Compound	Symmetry	Theory	Result
Zn₂LaGe	P4/mmm, No. 123	DFT-r2SCAN	average net Bader charge per La atom 1.30 e; average net Bader charge per Zn atom -0.21 e; average net Bader charge per Ge atom -0.87 e
Sr5Al5Sn	P-6m2	DFT-r2SCAN	average net Bader charge per Sr atom 1.25 e; average net Bader charge per Al atom -0.78 e; average net Bader charge per Sn atom -2.35 e
Zr₅Si₂Te₂	Cmce, No. 64	DFT-r2SCAN	L* 73; a* 4; CIELAB b* (+ yellow, − blue) 4; C* value in CIELAB color space 6
C₁₂H₁₂N₂O₅	P-1, No. 2	r2SCAN+rVV10	minimum carbon–hydrogen bond distance d_min 1.08 Å; minimum carbon–oxygen bond distance d_min 1.22 Å; minimum oxygen–nitrogen bond distance d_min 1.23 Å; distance between nearest carbon atoms 1.38 Å; minimum carbon–nitrogen bond distance d_min 1.38 Å
CsRbC2	Pnma	DFT-r2SCAN	Rb quadrupolar coupling constant C_Q (absolute value) 12.7 MHz; max. NQR freq. (Rb) 6.94 MHz; principal component of the electric field gradient at the carbon site -6.58 ×10²¹ V/m²; asymmetry parameter η of the C EFG tensor 0.01
MoTa₃	P2₁/m, No. 11	DFT-r2SCAN	volume 17 A^3/atom
CoBO₃	P-1, No. 2	r2SCAN+U	cobalt 3d occupation number per atom 6.8; occupied Co 3d band center relative to the valence band maximum -4.24 eV; boron 2p occupation number per atom 1.0; occupied B 2p band center relative to the valence band maximum -4.67 eV; oxygen 2p occupation number per atom 5.0; occupied O 2p band center relative to the valence band maximum -3.09 eV
Pt₂Ru₂La₅	Cmce, No. 64	DFT-r2SCAN	optical absorption per unit volume of a small spherical particle in water between 400 and 700 nm 14 μm²/μm³; optical absorption per unit volume of a small spherical particle in water between 700 and 1350 nm 3.8 μm²/μm³
K8PbTe6	I-42m	r2SCAN+rVV10	bare conduction-electron plasma energy E_p 2.25 eV; smallest principal Drude plasma energy ħω_p 0.70 eV; ħω of the lowest plasmon 1.76 eV; transparency window width above the plasmon energy 0.37 eV; solar absorptivity of the opaque material 73 %; light transmittance τ_v of a 10 nm layer 79 %
In₄MnCdS₈	P-4, No. 81	r2SCAN+rVV10	volume 25 A^3/atom
PdCo₈	I4/mmm, No. 139	DFT-r2SCAN	density of states at the Fermi level 0.69 per eV per atom
ZrAtBr₂	Ama2, No. 40	r2SCAN+rVV10	D(E_F) with spin-orbit interaction 0.14 per eV per atom
TaLiNa₂S₄	P-42m, No. 111	r2SCAN+rVV10 shifted to the HSE06 gap	ordinary-ray index of refraction at a wavelength of 589 nm 1.81; refractive index along the c axis at 589 nm 1.85
FeGeB₂O₆	P-1, No. 2	r2SCAN+U	principal component of the electric field gradient at the iron site 19.5 ×10²¹ V/m²; asymmetry parameter η of the Fe EFG tensor 0.02; principal component of the electric field gradient at the germanium site -0.87 ×10²¹ V/m²; asymmetry parameter η of the Ge EFG tensor 0.58; Ge quadrupolar coupling constant C_Q (absolute value) 4.10 MHz; max. NQR freq. (Ge) 0.665 MHz
Zn₁₂Cu₅Ba₂	R-3m, No. 166	DFT-r2SCAN	minimum copper–zinc bond distance d_min 2.52 Å; distance between nearest copper atoms 2.56 Å; minimum barium–zinc bond distance d_min 3.27 Å
Ca₂NaBr₅	Cmcm, No. 63	r2SCAN+rVV10	energy above hull (E_hull) 50 meV atom⁻¹; cohesive energy E_c 3.74 eV atom⁻¹; mass density 3.02 g/cm3
Co4Ni7Ir	P-1	DFT-r2SCAN	ρ × λ (worst axis) 10.6 ×10⁻¹⁶ Ω m²; transport spin polarization P_t 48 %
TbGaTeO6	P312	DFT-r2SCAN	formation energy from the elements -2.2 eV atom⁻¹
Pd₂Sc₃Ge₄	C2/m, No. 12	DFT-r2SCAN	L* 77; a* -2; CIELAB b* (+ yellow, − blue) 3; C* value in CIELAB color space 3
V₄Ca₃SrO₁₂	Pm, No. 6	DFT-HSE06	largest sphere-integrated V moment magnitude 0.76 μB
K₂NiN₄O₁₂	Cc, No. 9	r2SCAN+U	magnetic moment 0.1 μB/atom
InFe₂Br₈	Cm, No. 8	DFT-HSE06	theoretical electronic band gap 1.4 eV
SrPt	Pnma	DFT-r2SCAN	real part of the dielectric function at 633 nm 2.0; imaginary permittivity ε″ at 633 nm 13
Sn₂MgPbCl₈	P2/m, No. 10	r2SCAN shifted to the HSE06 gap + spin-orbit coupling	direct absorption onset at α = 1 μm⁻¹ 3.28 eV; theoretical offset of the absorption onset above the band gap 0.12 eV; direct absorption onset at α = 10 μm⁻¹ 3.62 eV; optical absorption coefficient for vertical transitions at a wavelength of 589 nm 0.00 per μm; theoretical maximum power conversion efficiency of a 0.5 μm thick solar cell from direct absorption 2.3 %